Simulation summary

MgSc3GeN5 (Pm) by r2SCAN meta-GGA → V/N 11.9 Å³/atom
Mg5B2 (P-6m2) by r2SCAN meta-GGA → V/N 16.8 Å³/atom
MnFeO(PO4) (C2/c) by r2SCAN+U → V/N 11.5 Å³/atom
V6Rh7Bi7 (P1) by r2SCAN+rVV10 → V/N 20.2 Å³/atom
ScCo2Pt (R-3m) by r2SCAN meta-GGA → V/N 14.7 Å³/atom
WMn2Al2Si4 (I4/mmm) by r2SCAN meta-GGA → V/N 12.5 Å³/atom
TmWO3(PO4) (P212121) by r2SCAN+rVV10 → V/N 12.2 Å³/atom
Nb3Cr2In (Pmma) by r2SCAN meta-GGA → V/N 16.8 Å³/atom
Sc2Te2Se (Immm) by r2SCAN+rVV10 → V/N 27.6 Å³/atom
TiNi5Ge (Cm) by r2SCAN meta-GGA → V/N 11.4 Å³/atom
palladium aluminate (C2/m) by r2SCAN meta-GGA → V/N 9.9 Å³/atom
CuGa2Si2 (P-3m1) by r2SCAN meta-GGA → V/N 17.7 Å³/atom
InTaF3 (P1) by r2SCAN meta-GGA → V/N 17.6 Å³/atom
La2Cu(SeO3)4 (P21/c) by r2SCAN+U → V/N 15.8 Å³/atom
Li4TlInBi2 (P-3m1) by r2SCAN+rVV10 → V/N 22.3 Å³/atom
YIF8 (P-1) by r2SCAN+rVV10 → V/N 14.1 Å³/atom